optB88-vdW//rev-vdW-DF2 run on Si2H6 adsorbed on Si-terminated CoSi2(111) precovered with 2.7 Me-amd per nm², 1.49 nm² cell, Me-amd: N,N'-dimethylacetamidinate (remark: the same calculation in rev-vdW-DF2 missed its lab check on clean surfaces; the layer has a lower arrangement that the search missed; the clean surface's cell may differ in width) finished: adsorption energy relative to that on the clean surface (positive = destabilized) = -0.47 eV
ωB97M-V/SMD//B3LYP-D4 run on Si–N bond cleavage by F⁻ in the silicon nitride cluster model SiF3-NHSi(NH2)3 in aqueous solution, associative pathway, 3 additional explicit waters, etchant concentration 1 mol/L (remark: this method missed its lab check) finished: electronic energy of the adduct (third intermediate) referenced to the infinitely separated reactants = -91.5 kJ/mol, ΔEel(TS4, H transfer) vs. separated reactants = -61.7 kJ/mol, E(adduct INT4) − E(separated reactants) = -142.5 kJ/mol, electronic energy of the fifth transition state (Si–N bond breaking) relative to the isolated reactants = -114.1 kJ/mol, electronic energy ΔE of the product complex referenced to the free reactants = -129.2 kJ/mol
r²SCAN run on ZnO, Ru_Zn, spin magnetic moments of 1 and 0 μB in charge states +3 and +2, respectively (remark: one charge would lose its carrier to a band; from an extrapolated curve; such values missed their lab check) finished: ΔE_rel at q = +3, initial geometry q = +2 = 0.58 eV, mean number of phonons emitted (Huang–Rhys factor) on relaxing in charge state +3 from the charge +2 geometry = 16
binary-encounter-Bethe (BEB) theory on G0W0 levels//ωB97X-D3(BJ) run on gaseous Zr(OEt)2, name: diethoxozirconium (remark: not checked against measurements; a ground state's spin is unsure; spin-contaminated) finished: total EI cross section (8 eV) = 1.26 Å², total EI cross section (10 eV) = 2.28 Å², total EI cross section (12 eV) = 3.43 Å², total EI cross section (15 eV) = 5.62 Å², total EI cross section (20 eV) = 9.98 Å², total EI cross section (30 eV) = 16.0 Å²
r²SCAN with a full core hole run on amorphous In-Ga-Zn oxide (In:Ga:Zn = 1:1:2), O atom (neighbours Ga at 1.79 Å (which has 4 O), Zn at 1.97 Å (4 O), In at 2.06 Å (5 O); 2.7 Å from the defect) at an O vacancy (charge +2; the missing O was bonded to 2 Ga and 1 Zn; nearest metals Zn at 2.6 Å, Ga at 2.9 Å, Ga at 3.0 Å, Zn at 3.1 Å and Zn at 3.2 Å) (remark: such values missed their lab check; a learned potential made the glass; includes a lasting rearrangement of the glass) finished: chemical shift of the O K absorption edge onset vs. the same atom with the defect absent = -0.04 eV, ΔE_centroid (O K-edge XAS, relative to the same atom without the defect) = -0.11 eV
DD-PBE0 on HSE06 geometries run on Si, Be_i, q = +1, S = 1/2, approximately D3d symmetry finished: summed spin population Σρ(Be) = 0.32 electrons, summed spin population Σρ(Si) = 0.68 electrons
HSE06 ΔSCF on r²SCAN+rVV10 geometries run on low-cristobalite SiO2 (101) facet terminated by single silanols at 4.9/nm², C atom (in C4H11NSi; bonded to 3 H and N; one of 2 alike) of the adsorbed product of the step O-SiMe2(NMe2)* + H → O-SiMe(NMe2)(CH2)* + H2 (earlier: SiMe2(NMe2)2 binds at O-H and loses NMe2 as HNMe2), coverage = 0.61/nm2 (remark: not checked against measurements; the product may have lower forms) finished: C 1s core-level shift with respect to C bound to 3 H and N in gaseous bis(dimethylamino)dimethylsilane = 0.18 eV
r²SCAN ΔSCF on r²SCAN+rVV10 geometries run on bare monoclinic HfO2(001), surface Hf atom (bonded to 6 O; 0.8 Å below the adsorbate-free surface's top heavy atom) beside intact adsorbed iPrOH, coverage 0.95 per nm² (remark: its lab check passed, but had no case like this; the surface is metastable, as it has a lower form; its calibration, in a metal, may not carry over; at best metastable, as a reacted form is lower; a bond of the surface opens; less sure for a transition metal in a compound) finished: EB(Hf 4f7/2) (adsorbate-free surface E_vac = 0, calibrated to one experimental line) = 21.93 eV